r²SCAN+rVV10 predicts that Pd<sub>3</sub>Co<sub>3</sub>FeMn in Pmmm has a net magnetic moment of 1.6 μB/atom.
DFT-PBEsol gives Ni<sub>4</sub>PtMn<sub>5</sub> in P4/mmm a net magnetic moment of 2.1 μB/atom.
DFT (LDA) gives a 2D slab of VZrP<sub>2</sub>Cl<sub>2</sub> (on the lattice of ZrVAs2Cl2) a net magnetic moment of 0.1 μB/atom.
DFT-PBE gives RuMnPtNi in Pmmm a net magnetic moment of 0.7 μB/atom.
PBE+D3(BJ) gives MoVS2Se2 in P-6m2 a net magnetic moment of 0.1 μB/atom.
LAK predicts that Pt<sub>3</sub>Co<sub>3</sub>Fe<sub>2</sub> in P-4m2 has a net magnetic moment of 1.6 μB/atom.
DFT (LDA) gives Li4TiH4 in I4/m a net magnetic moment of 0.2 μB/atom.
RPBE gives Cs2LiMoF6 in Fm-3m a net magnetic moment of 0.3 μB/atom.